Simulation summary

formula  symmetry  system  method  remark  result
Al2BN3  -  sheet  GGA-PBE  doubtful: the cell and its end members may not have kept one structure  energy of mixing from BN and AlN as such sheets 105.8 meV/atom
Bi₃Na₄SbSe₈  R3̄m, #166  -  GGA-PBE  -  density 5.623 g/cm³; mean distance to the nearest neighbour 2.972 Å; lattice constant a 8.523 Å; lattice constant c 20.73 Å; mean distance from Bi to its 6 nearest neighbours 2.975 Å; mean distance from Sb to its 6 nearest neighbours 2.926 Å
LaP₂Ru₂  I4/mmm, #139  -  GGA-PBE  -  density of states within about 0.4 eV of the Fermi level 0.511 states/eV per atom
MgO₆Sn₂Zn  R3, #146  -  MACE-MPA-0 (machine-learned potential)  -  volume 11.7 Å³ per atom